Relaxed structures from a DFT study of Al on Y's site next to Hf on Y's site in Y2O3 (Ia-3)

They can include metastable forms and reference structures, such as a clean host or a free molecule. Learned potentials proposed many of the starting structures, and made any amorphous part.

A periodic cell (AlHfO96Y62, charge -1), relaxed in DD-r2SCAN (26.7% exact exchange):
160
Lattice="0 -10.5661 -10.5661 10.5661 0 10.5661 -10.5661 -10.5661 0" pbc="T T T"
O -1.596 -11.845 -9.415
O -4.136 -14.251 -9.3
O -6.545 -16.996 -8.965
Y -7.892 -18.548 -7.93
Y -4.942 -15.862 -7.915
Y -2.654 -13.217 -7.922
Y -0.372 -10.568 -7.901
O -6.554 -14.696 -6.88
O -4.021 -11.725 -6.898
O 1.218 -9.402 -6.905
O -4.104 -17.428 -6.529
O -1.178 -12.176 -6.547
O -6.597 -19.342 -6.41
O -8.999 -17.091 -6.437
O -3.68 -14.578 -6.432
O -1.626 -9.294 -6.438
Y -5.291 -13.21 -5.629
Y -0.003 -7.91 -5.634
Y 2.66 -10.208 -5.365
Y -2.642 -16.19 -5.261
Y -7.933 -15.506 -5.274
Y -2.652 -10.913 -5.281
Y -5.306 -18.486 -4.94
Y 0.018 -13.185 -4.948
O -3.673 -19.858 -4.108
O -6.888 -17.087 -4.091
O -1.558 -14.589 -4.15
O 1.598 -11.821 -4.109
O -3.682 -9.293 -4.121
O -1.149 -17.461 -4.003
O -6.443 -14.229 -4.014
O -4.126 -12.172 -4.043
O 1.156 -8.952 -4.033
O -1.177 -6.865 -4.024
O -4 -16.985 -3.652
O -9.308 -14.675 -3.675
O 1.286 -14.695 -3.707
O -1.255 -11.721 -3.704
O 4.013 -9.425 -3.655
Y -2.631 -13.228 -2.671
Y 2.648 -13.191 -2.663
Y 0.355 -10.557 -2.66
Y 2.644 -7.921 -2.65
Y -2.642 -18.489 -2.633
Y -0.318 -15.861 -2.648
Y -5.628 -15.826 -2.618
Y -7.902 -13.207 -2.601
Y -4.921 -10.576 -2.633
Y 5.623 -10.559 -2.646
Y -2.646 -7.921 -2.635
Y -0.348 -5.277 -2.646
O -1.272 -19.989 -1.594
O 1.286 -17.024 -1.609
O -3.999 -14.676 -1.591
O -6.52 -11.701 -1.558
O 4.022 -11.731 -1.601
O -1.264 -9.403 -1.615
O 1.263 -6.425 -1.591
O -1.13 -14.266 -1.283
O 1.171 -12.168 -1.275
O -3.583 -11.823 -1.28
O 6.439 -8.97 -1.259
O 4.121 -6.887 -1.251
O -1.168 -3.676 -1.267
O -1.578 -17.13 -1.158
O -6.887 -14.6 -1.178
O 3.674 -14.583 -1.177
O -9.407 -12.182 -1.213
O 6.883 -11.841 -1.165
O 1.602 -9.297 -1.157
O -4.116 -8.973 -1.232
O -1.605 -6.545 -1.159
Y 5.277 -13.214 -0.351
Y 0.016 -18.507 -0.335
Y -5.21 -13.132 -0.254
Y -0.004 -7.926 -0.347
Y 2.648 -16.205 0.007
Y -2.628 -15.526 -0.018
Y 2.643 -10.912 -0.006
Y -2.645 -10.269 -0.018
Y 7.922 -10.228 -0.001
Y 2.655 -5.599 0.008
Y -2.658 -4.945 -0.004
Y -7.881 -10.967 0.097
Y 0.024 -13.216 0.329
Y 5.275 -7.932 0.342
Y -5.313 -7.959 0.381
Y -0.007 -2.666 0.368
O -6.844 -12.705 1.149
O -1.528 -11.831 1.135
O -6.949 -9.257 1.058
O 6.879 -6.571 1.146
O 1.618 -14.581 1.157
O 3.674 -9.306 1.16
O -3.672 -6.549 1.172
O 1.588 -4.025 1.248
O 1.139 -17.429 1.257
O -4.094 -14.338 1.252
O 4.132 -12.171 1.263
O -1.16 -8.967 1.269
O 9.4 -8.971 1.271
O 1.148 -6.888 1.274
O -1.267 -14.677 1.591
O 1.286 -11.718 1.605
O 6.545 -9.419 1.605
O 4.007 -6.455 1.606
O -1.281 -4.148 1.605
O -3.996 -9.345 1.745
O 1.255 -1.264 1.767
Al -4.703 -10.905 2.123
Y 0.348 -15.852 2.641
Y -2.663 -13.199 2.561
Y 2.644 -13.211 2.642
Y -0.34 -10.566 2.639
Y 4.933 -10.57 2.641
Y 2.636 -7.933 2.639
Y 7.913 -7.92 2.639
Y 5.604 -5.275 2.615
Y -2.61 -7.88 2.669
Y 0.34 -5.298 2.652
Hf 2.585 -2.653 2.655
O 3.925 -4.081 3.57
O -4.106 -11.559 3.662
O 1.272 -9.415 3.694
O -1.248 -6.427 3.722
O 9.27 -6.42 3.673
O 1.152 -14.223 4.015
O -1.21 -12.163 4.004
O 4.127 -8.964 4.017
O 6.418 -6.86 4.011
O 1.175 -3.652 3.975
O 3.677 -11.831 4.127
O -1.58 -9.289 4.14
O 1.608 -6.548 4.131
O 6.819 -3.953 4.107
O 3.4 -1.451 4.092
Y 5.198 -2.567 4.867
Y 0.015 -7.93 4.964
Y -2.652 -10.879 5.29
Y 2.644 -10.227 5.296
Y 7.9 -5.596 5.269
Y 2.646 -4.933 5.271
Y -0.006 -13.193 5.624
Y 5.28 -7.924 5.629
O 3.672 -6.552 6.437
O 8.956 -4.004 6.428
O 1.601 -11.831 6.461
O 4.135 -3.675 6.498
O 6.409 -1.594 6.507
O 1.167 -8.972 6.57
O -1.279 -11.715 6.886
O 4.026 -9.415 6.882
O 6.543 -6.433 6.877
Y 4.928 -5.283 7.913
Y 7.907 -2.64 7.905
Y 0.356 -10.581 7.959
Y 2.66 -7.959 7.96
O 6.541 -4.127 8.953
O 4.148 -6.885 9.301
O 1.592 -9.338 9.423

A periodic cell (AlHfO96Y62, charge +1), relaxed in r2SCAN:
160
Lattice="0 -10.6089 -10.6089 10.6089 0 10.6089 -10.6089 -10.6089 0" pbc="T T T"
O -1.58 -11.887 -9.447
O -4.147 -14.312 -9.342
O -6.564 -17.151 -8.99
Y -4.957 -15.916 -7.955
Y -2.656 -13.268 -7.956
Y -7.928 -18.615 -7.943
Y -0.347 -10.62 -7.931
O -6.584 -14.764 -6.929
O -4.033 -11.775 -6.914
O 1.303 -9.451 -6.92
O -6.244 -19.79 -6.638
O -4.139 -17.513 -6.578
O -1.172 -12.223 -6.574
O -8.96 -17.217 -6.483
O -3.697 -14.643 -6.468
O -1.598 -9.339 -6.457
Y -5.307 -13.264 -5.65
Y 0.001 -7.953 -5.648
Y -2.646 -16.248 -5.283
Y -7.96 -15.566 -5.31
Y -2.66 -10.958 -5.297
Y 2.655 -10.319 -5.335
Y -5.271 -18.579 -4.957
Y 0.009 -13.249 -4.967
O -6.905 -17.206 -4.176
O -3.68 -19.932 -4.121
O -1.592 -14.634 -4.141
O 1.604 -11.874 -4.122
O -3.699 -9.333 -4.136
O -1.149 -17.516 -4.01
O -6.473 -14.311 -4.042
O -4.15 -12.222 -4.023
O 1.159 -9.013 -4.049
O -1.173 -6.895 -4.049
O -4.02 -17.09 -3.694
O 1.283 -14.759 -3.724
O -9.35 -14.738 -3.713
O -1.273 -11.772 -3.699
O 4.03 -9.464 -3.735
Y -5.654 -15.932 -2.668
Y -7.962 -13.268 -2.654
Y 2.652 -13.259 -2.656
Y 0.343 -10.61 -2.65
Y 5.645 -10.602 -2.654
Y 2.648 -7.967 -2.672
Y -2.652 -7.948 -2.661
Y -0.35 -5.293 -2.667
Y -2.632 -18.565 -2.631
Y -0.325 -15.915 -2.642
Y -2.646 -13.264 -2.645
Y -4.955 -10.618 -2.637
O -1.246 -20.063 -1.583
O 1.295 -17.08 -1.589
O -4.027 -14.779 -1.622
O -6.569 -11.774 -1.572
O 4.029 -11.767 -1.613
O -1.285 -9.452 -1.599
O 1.272 -6.459 -1.62
O -1.153 -14.311 -1.265
O 1.16 -12.224 -1.269
O 6.475 -9.005 -1.268
O 4.139 -6.931 -1.282
O -1.166 -3.676 -1.287
O -6.927 -14.675 -1.205
O 3.698 -14.647 -1.172
O -9.426 -12.226 -1.221
O 6.913 -11.88 -1.179
O 1.606 -9.333 -1.166
O -4.135 -9.01 -1.242
O -1.609 -6.571 -1.172
O -1.58 -17.195 -1.139
O -3.69 -11.89 -1.143
Y -5.321 -13.313 -0.361
Y 5.303 -13.259 -0.353
Y -0.001 -7.95 -0.353
Y 0.024 -18.584 -0.323
Y 2.671 -16.271 0.006
Y -2.643 -15.578 -0.003
Y 2.647 -10.955 0
Y -2.656 -10.26 0.007
Y 7.963 -10.269 0.006
Y 2.66 -5.652 -0.004
Y -2.657 -4.953 -0.022
Y -7.898 -11.044 0.093
Y 5.302 -7.965 0.344
Y -0.002 -13.26 0.353
Y -5.278 -7.972 0.363
Y -0.002 -2.676 0.36
O -3.691 -6.592 1.143
O 1.603 -14.658 1.156
O -4.137 -14.321 1.244
O -6.691 -12.622 1.231
O -1.613 -11.865 1.153
O 3.691 -9.341 1.163
O 6.908 -6.58 1.161
O 1.653 -4.016 1.232
O 1.215 -17.572 1.298
O 4.139 -12.223 1.271
O -1.17 -8.993 1.278
O 9.456 -9.006 1.294
O 1.153 -6.905 1.272
O -6.652 -9.61 1.389
O -1.297 -14.72 1.639
O 1.263 -11.767 1.62
O 6.581 -9.455 1.614
O 4.027 -6.475 1.603
O -1.27 -4.162 1.598
O -4.05 -9.433 1.744
O 1.303 -1.266 1.741
Y 0.349 -15.921 2.649
Y 2.65 -13.261 2.649
Y -2.719 -13.218 2.585
Y 5.629 -5.287 2.621
Hf 2.633 -2.664 2.638
Y -0.358 -10.598 2.659
Y 4.955 -10.613 2.654
Al -5.392 -10.179 2.71
Y 2.649 -7.964 2.653
Y 7.95 -7.954 2.656
Y -2.612 -7.911 2.672
Y 0.355 -5.307 2.659
O -4.367 -11.497 3.528
O 3.945 -4.087 3.567
O 1.268 -9.451 3.716
O 9.333 -6.455 3.694
O -1.258 -6.444 3.728
O 1.14 -14.306 4.022
O -1.276 -12.199 4.015
O 4.144 -9.001 4.034
O 6.449 -6.873 4.024
O 1.196 -3.644 3.975
O 3.688 -11.889 4.149
O 1.612 -6.57 4.149
O 6.843 -3.934 4.122
O 3.378 -1.447 4.102
O -1.607 -9.313 4.157
Y 5.197 -2.558 4.863
Y 0.013 -7.954 4.991
Y -2.709 -10.913 5.28
Y 2.655 -10.267 5.317
Y 7.935 -5.609 5.284
Y 2.655 -4.944 5.289
Y -0.028 -13.239 5.628
Y 5.304 -7.953 5.648
O 8.991 -4.008 6.443
O 1.592 -11.882 6.475
O 3.69 -6.573 6.466
O 4.146 -3.678 6.523
O 6.426 -1.58 6.5
O 1.166 -9.005 6.622
O -1.296 -11.727 6.892
O 4.039 -9.455 6.921
O 6.58 -6.454 6.902
Y 4.957 -5.294 7.936
Y 7.938 -2.637 7.922
Y 0.359 -10.623 7.991
Y 2.673 -7.973 7.982
O 6.574 -4.132 8.979
O 4.172 -6.925 9.353
O 1.684 -9.355 9.546

A periodic cell (AlHfO96Y62, net moment 1 μB), relaxed in r2SCAN:
160
Lattice="0 -10.6089 -10.6089 10.6089 0 10.6089 -10.6089 -10.6089 0" pbc="T T T"
O -1.58 -11.881 -9.457
O -4.152 -14.315 -9.34
O -6.58 -17.181 -9.004
Y -8.011 -18.714 -8.035
Y -4.974 -15.929 -7.958
Y -2.643 -13.257 -7.951
Y -0.298 -10.561 -7.992
O -6.588 -14.766 -6.931
O -4.031 -11.775 -6.917
O 1.294 -9.467 -6.822
O -6.232 -19.828 -6.633
O -4.137 -17.514 -6.579
O -1.161 -12.219 -6.582
O -8.992 -17.221 -6.491
O -3.7 -14.647 -6.47
O -1.597 -9.329 -6.468
Y -5.306 -13.267 -5.649
Y 0.004 -7.951 -5.634
Y -2.647 -16.247 -5.279
Y -7.968 -15.582 -5.319
Y -2.642 -10.954 -5.313
Y 2.666 -10.328 -5.321
Y -5.278 -18.582 -4.967
Y 0.007 -13.247 -4.973
O -6.906 -17.207 -4.172
O -3.678 -19.931 -4.123
O -1.591 -14.636 -4.138
O 1.601 -11.879 -4.11
O -3.689 -9.332 -4.14
O -1.146 -17.519 -4.011
O -6.476 -14.311 -4.043
O -4.147 -12.222 -4.026
O 1.156 -9.006 -4.016
O -1.176 -6.889 -4.038
O -4.019 -17.091 -3.692
O 1.284 -14.764 -3.714
O -9.351 -14.74 -3.712
O -1.272 -11.77 -3.699
O 4.035 -9.457 -3.721
Y -5.653 -15.927 -2.669
Y 2.649 -13.263 -2.653
Y 5.648 -10.598 -2.653
Y -2.653 -7.951 -2.66
Y 2.65 -7.967 -2.667
Y -0.351 -5.291 -2.664
Y -2.615 -18.564 -2.616
Y -0.321 -15.932 -2.624
Y -7.959 -13.253 -2.64
Y -2.648 -13.264 -2.645
Y -4.964 -10.622 -2.636
Y 0.343 -10.61 -2.647
O -1.237 -20.078 -1.58
O 1.306 -17.093 -1.59
O -4.03 -14.774 -1.62
O -6.578 -11.762 -1.572
O 4.028 -11.765 -1.614
O -1.283 -9.452 -1.596
O 1.27 -6.458 -1.617
O -1.152 -14.312 -1.264
O 1.16 -12.224 -1.264
O 6.474 -9.002 -1.268
O 4.141 -6.927 -1.281
O -1.173 -3.681 -1.285
O -6.93 -14.673 -1.203
O 3.702 -14.643 -1.17
O -9.442 -12.226 -1.21
O 6.908 -11.881 -1.181
O 1.608 -9.333 -1.156
O -4.132 -9.011 -1.244
O -1.611 -6.572 -1.165
O -1.571 -17.205 -1.127
O -3.69 -11.887 -1.142
Y -5.342 -13.292 -0.355
Y 5.304 -13.258 -0.352
Y 0 -7.95 -0.354
Y 0.094 -18.659 -0.275
Y 2.666 -16.265 0.01
Y -2.641 -15.585 -0.005
Y 2.646 -10.957 0.001
Y -2.654 -10.258 0.007
Y 7.958 -10.26 0.011
Y 2.66 -5.654 -0.004
Y -2.662 -4.952 -0.018
Y -7.974 -10.985 0.157
Y 5.3 -7.964 0.345
Y -0.003 -13.259 0.355
Y -5.281 -7.978 0.363
Y -0.002 -2.683 0.368
O -3.695 -6.592 1.144
O 1.61 -14.631 1.154
O -4.144 -14.313 1.243
O -6.712 -12.623 1.237
O -1.612 -11.861 1.152
O 3.685 -9.341 1.161
O 6.892 -6.573 1.161
O 1.654 -4.045 1.235
O 1.178 -17.474 1.286
O 4.14 -12.222 1.27
O -1.162 -8.988 1.277
O 9.367 -8.967 1.285
O 1.153 -6.913 1.272
O -6.578 -9.64 1.38
O -1.305 -14.712 1.636
O 1.263 -11.761 1.622
O 6.556 -9.452 1.616
O 4.024 -6.475 1.603
O -1.273 -4.167 1.601
O -4.011 -9.434 1.754
O 1.28 -1.355 1.788
Y -2.724 -13.215 2.582
Y 5.627 -5.283 2.62
Hf 2.632 -2.683 2.644
Y 0.34 -15.915 2.656
Y 2.648 -13.26 2.651
Y -0.359 -10.598 2.657
Y 4.953 -10.615 2.652
Al -5.36 -10.182 2.71
Y 2.649 -7.965 2.651
Y -2.607 -7.905 2.669
Y 7.936 -7.949 2.663
Y 0.356 -5.312 2.662
O -4.351 -11.513 3.522
O 3.951 -4.108 3.584
O 1.269 -9.453 3.703
O -1.259 -6.441 3.73
O 9.317 -6.445 3.703
O 1.146 -14.293 4.026
O -1.273 -12.2 4.013
O 4.146 -9.001 4.027
O 6.436 -6.859 4.03
O 1.193 -3.67 3.987
O 3.692 -11.89 4.149
O 1.613 -6.577 4.149
O 6.847 -3.932 4.122
O 3.372 -1.475 4.125
O -1.607 -9.313 4.154
Y 5.196 -2.565 4.867
Y 0.013 -7.955 4.984
Y -2.708 -10.915 5.28
Y 2.657 -10.266 5.309
Y 7.933 -5.606 5.287
Y 2.655 -4.947 5.293
Y -0.024 -13.241 5.631
Y 5.31 -7.955 5.644
O 3.708 -6.565 6.448
O 8.99 -4.006 6.447
O 1.596 -11.884 6.47
O 4.147 -3.676 6.53
O 6.426 -1.58 6.5
O 1.17 -9.003 6.582
O -1.299 -11.73 6.883
O 4.049 -9.454 6.897
O 6.582 -6.455 6.908
Y 4.959 -5.296 7.938
Y 7.941 -2.632 7.925
Y 0.372 -10.618 7.979
Y 2.676 -7.967 7.955
O 6.575 -4.131 8.978
O 4.179 -6.924 9.344
O 1.722 -9.375 9.403

A periodic cell (AlHfO96Y62, charge -1), relaxed in r2SCAN:
160
Lattice="0 -10.6089 -10.6089 10.6089 0 10.6089 -10.6089 -10.6089 0" pbc="T T T"
O -1.601 -11.894 -9.455
O -4.155 -14.309 -9.336
O -6.574 -17.065 -9.002
Y -7.923 -18.624 -7.962
Y -2.665 -13.271 -7.954
Y -4.963 -15.927 -7.947
Y -0.372 -10.611 -7.932
O -6.583 -14.758 -6.908
O -4.036 -11.77 -6.926
O 1.226 -9.442 -6.933
O -4.123 -17.5 -6.558
O -1.181 -12.225 -6.575
O -9.035 -17.163 -6.461
O -3.695 -14.635 -6.457
O -1.632 -9.33 -6.462
O -6.62 -19.421 -6.439
Y -5.313 -13.264 -5.651
Y -0.003 -7.942 -5.656
Y 2.671 -10.249 -5.388
Y -2.653 -16.255 -5.282
Y -7.966 -15.569 -5.296
Y -2.662 -10.956 -5.303
Y -5.328 -18.56 -4.96
Y 0.018 -13.239 -4.97
O -1.564 -14.646 -4.169
O -3.688 -19.936 -4.127
O -6.917 -17.158 -4.111
O -4.145 -12.221 -4.057
O 1.605 -11.871 -4.128
O -3.697 -9.328 -4.139
O -1.152 -17.532 -4.017
O -6.467 -14.286 -4.027
O 1.16 -8.988 -4.048
O -1.18 -6.893 -4.039
O -4.014 -17.051 -3.666
O 1.293 -14.757 -3.722
O -9.344 -14.736 -3.69
O -1.263 -11.766 -3.718
O 4.028 -9.465 -3.669
Y -0.319 -15.926 -2.659
Y -2.641 -13.282 -2.682
Y 2.659 -13.245 -2.674
Y 0.357 -10.6 -2.672
Y 5.646 -10.602 -2.657
Y 2.654 -7.953 -2.661
Y -0.348 -5.297 -2.657
Y -2.653 -18.564 -2.644
Y -5.65 -15.89 -2.629
Y -7.934 -13.261 -2.611
Y -4.941 -10.619 -2.644
Y -2.656 -7.952 -2.646
O -1.279 -20.072 -1.601
O 1.293 -17.091 -1.615
O -4.014 -14.737 -1.597
O 4.036 -11.776 -1.608
O -6.547 -11.747 -1.562
O -1.27 -9.443 -1.623
O 1.27 -6.448 -1.598
O -1.133 -14.323 -1.29
O 1.173 -12.218 -1.282
O -3.598 -11.872 -1.282
O 6.463 -9.007 -1.266
O 4.14 -6.915 -1.259
O -1.17 -3.69 -1.274
O -1.585 -17.201 -1.16
O -6.915 -14.657 -1.179
O 3.689 -14.641 -1.18
O -9.445 -12.231 -1.218
O 6.911 -11.891 -1.168
O 1.608 -9.332 -1.16
O -4.134 -9.009 -1.24
O -1.612 -6.574 -1.162
Y 5.298 -13.267 -0.352
Y 0.016 -18.582 -0.335
Y -5.229 -13.187 -0.257
Y -0.003 -7.958 -0.348
Y 2.658 -16.27 0.007
Y -2.639 -15.59 -0.018
Y 2.654 -10.956 -0.006
Y -2.655 -10.31 -0.018
Y 7.955 -10.27 -0.001
Y 2.665 -5.621 0.008
Y -2.668 -4.965 -0.004
Y -7.91 -11.012 0.101
Y 0.024 -13.27 0.329
Y 5.296 -7.964 0.343
Y -5.334 -7.99 0.381
Y -0.006 -2.678 0.369
O -1.534 -11.881 1.137
O -6.973 -9.297 1.065
O 6.906 -6.599 1.149
O 1.625 -14.638 1.16
O -6.864 -12.759 1.16
O 3.689 -9.342 1.162
O -3.686 -6.577 1.174
O 1.595 -4.04 1.249
O 1.142 -17.5 1.264
O -4.114 -14.395 1.258
O 4.151 -12.22 1.27
O -1.162 -9.003 1.275
O 9.44 -9.007 1.278
O 1.151 -6.916 1.281
O -1.274 -14.739 1.597
O 1.293 -11.763 1.612
O 6.574 -9.459 1.612
O 4.021 -6.479 1.612
O -1.288 -4.167 1.612
O -4.012 -9.385 1.748
O 1.265 -1.267 1.776
Al -4.731 -10.955 2.125
Y -2.674 -13.253 2.572
Y 2.646 -7.965 2.65
Y 5.625 -5.297 2.626
Y 0.348 -15.916 2.652
Y 2.655 -13.264 2.653
Y -0.341 -10.609 2.65
Y 4.954 -10.612 2.652
Y 7.944 -7.952 2.65
Y -2.621 -7.912 2.679
Y 0.342 -5.319 2.663
Hf 2.595 -2.662 2.668
O 3.939 -4.099 3.584
O -4.126 -11.606 3.678
O 1.279 -9.455 3.709
O -1.256 -6.451 3.737
O 9.306 -6.444 3.687
O 1.154 -14.28 4.03
O -1.214 -12.211 4.019
O 4.146 -9 4.031
O 6.442 -6.888 4.025
O 1.177 -3.667 3.99
O 3.691 -11.881 4.146
O 6.846 -3.968 4.127
O 3.414 -1.455 4.107
O -1.588 -9.325 4.159
O 1.615 -6.577 4.15
Y 5.218 -2.579 4.887
Y 0.014 -7.962 4.985
Y -2.664 -10.923 5.312
Y 2.655 -10.269 5.318
Y 7.932 -5.618 5.29
Y 2.656 -4.954 5.292
Y -0.006 -13.245 5.646
Y 5.301 -7.956 5.651
O 1.608 -11.881 6.486
O 3.686 -6.58 6.462
O 8.992 -4.018 6.451
O 4.153 -3.69 6.526
O 6.433 -1.602 6.536
O 1.169 -9.008 6.599
O -1.286 -11.76 6.915
O 4.04 -9.456 6.91
O 6.572 -6.457 6.905
Y 4.949 -5.304 7.945
Y 7.939 -2.65 7.937
Y 0.357 -10.624 7.993
Y 2.67 -7.991 7.992
O 6.57 -4.146 8.989
O 4.167 -6.913 9.337
O 1.601 -9.374 9.466
